Simulation summary

compound & space group & case & theory & computed bandgap energy [eV] \\
\hline
Zn$_{5}$S$_{3}$SeTe & Imm2 & - & AM05 & 1.08 \\
Na2PtO2 & Immm & +1.2% biaxial strain in the (001) plane & DFT (PBE) & 1.31 \\